K3TaSeTe3 (space group R3m) (+1.6% uniaxial strain along [1-100]) was studied in MACE-MPA-0 (machine-learned potential), where its volume equals 39.9 Å³ per atom.